First-principles data

r2SCAN meta-GGA run on Mg3GaSn4 [Pmmm] finished: lattice parameter a = 4.311 Å, lattice constant b = 4.500 Å, lattice parameter c = 9.572 Å, mass per unit volume = 5.522 g/cm3, mean nearest-neighbour distance = 3.117 Å, minimum distance from Ga to its nearest neighbors = 3.116 Å
PET-OMAD-S (machine-learned potential) run on Pb2SnZnS4 [Pm] (remark: without LO-TO splitting) finished: ω_max(Γ) = 306 cm^-1